Computed values

## Si(111), with one H on each top Si atom, reaction Si-H* + ZrCl4 → Si-ZrCl3* + HCl (ligand exchange on a hydrogen-ended surface), 1.15 nm² cell
transition-state theory on HSE06-D3(BJ)//r2SCAN+rVV10 results
remark: not checked against measurements
log10 of the rate constant (s⁻¹) for reaction from the adsorbed state at 300 °C: -3.8
log10 of the rate constant (s⁻¹) for reaction from the adsorbed state at 400 °C: -1.4

## SiO2(101) (α-cristobalite, 4.9 single silanols/nm²), reaction O-H* + SiH2(NHtBu)2 → O-SiH(NHtBu)2* + H2 (first ligand exchange), 1.63 nm² supercell
transition-state theory on HSE06-D3(BJ)//r2SCAN+rVV10 results
remark: r2SCAN+rVV10 missed its lab check on barriers
log10 of the rate constant (s⁻¹) for reaction from the adsorbed state at 100 °C: -7.2
log10 of the rate constant (s⁻¹) for reaction from the adsorbed state at 200 °C: -3.0
log10 of the rate constant (s⁻¹) for reaction from the adsorbed state at 300 °C: -0.2
log10 of the rate constant (s⁻¹) for reaction from the adsorbed state at 400 °C: 1.7

## otherwise Cl-covered Si(001)-2×1, reaction Br* + H* → HBr(g) (recombinative desorption) at the two atoms of one dimer (Ge-Br and Ge-H), 2.36 nm² cell
transition-state theory on RPBE//r2SCAN+rVV10 results
remark: r2SCAN+rVV10 missed its lab check on barriers; the products lie above the transition state
log₁₀(k/s⁻¹) for barrier crossing at 400 °C: 2.4
log₁₀(k/s⁻¹) for barrier crossing at 600 °C: 4.9
log₁₀(k/s⁻¹) for barrier crossing at 800 °C: 6.5
log₁₀(k/s⁻¹) for barrier crossing at 1000 °C: 7.6